DFT results

r2SCAN ΔSCF run on amorphous Ga2O3, Ga atom (with a share of the trapped electrons; neighbours O at 1.95, 1.97 and 1.98 Å; nearest metal Ga at 2.46 Å; 2.45 Å from the defect) at an O vacancy holding one H (charge -1; as H on metal; the missing O was bonded to 3 Ga; nearest metals Ga at 1.7 Å, Ga at 1.8 Å, Ga at 2.5 Å, Ga at 3.0 Å and Ga at 3.7 Å) (remark: not checked against measurements; a learned potential made the glass; metals trap two of the electrons, and in HSE06 such forms are almost never as stable as charge +1; without the cell's charged background, about 0.2 eV higher per unit of positive charge) finished: Ga 2p core-level shift (CLS) from the mean Ga binding energy in the pristine film = -0.06 eV
LAK ΔSCF on r2SCAN geometries run on amorphous InGaZnO4 (cooled at 3 K/ps), Ga atom (with a share of the trapped electrons; neighbours O at 1.84, 1.89 and 1.99 Å; nearest metal In at 2.81 Å; 1.64 Å from the defect) at an O vacancy (charge 0; the missing O was bonded to 2 In and 1 Ga; nearest metals Ga at 1.6 Å, In at 1.8 Å, In at 2.4 Å, Ga at 3.3 Å and Zn at 3.4 Å) (remark: not checked against measurements; a learned potential made the glass) finished: Ga 2p core-level shift (CLS) from the mean Ga binding energy in the pristine film = -0.53 eV
PBEsol ΔSCF on r2SCAN geometries run on zinc-blende GaAs (F-43m), interstitial As, charge +1, atom: Ga with 3 As at 2.30 to 2.37 Å, 2.3 Å from the defect (remark: such values missed their lab check, which had only other elements; one k-point can split like atoms by about 0.3 eV) finished: ΔEB(Ga 2p) relative to the perfect crystal = 0.41 eV
HSE06 ΔSCF on r2SCAN geometries run on amorphous Ga-Zn-O with Ga:Zn = 5:1, Ga atom (neighbours O at 1.88, 1.91, 2.04 and 2.07 Å; H at 1.59 Å; nearest metal Ga at 2.90 Å; 1.58 Å from the defect) at an O vacancy holding one H (charge -1; as H on metal; the missing O was bonded to 3 Ga; nearest metals Ga at 1.5 Å, Ga at 1.7 Å, Ga at 1.9 Å, Ga at 3.3 Å and Ga at 3.5 Å) (remark: not checked against measurements; a learned potential made the glass; metals trap two of the electrons, and in HSE06 such forms are almost never as stable as charge +1; without the cell's charged background, about 0.2 eV higher per unit of positive charge) finished: Ga 2p core-level shift (CLS) from the mean Ga binding energy in the pristine film = -0.37 eV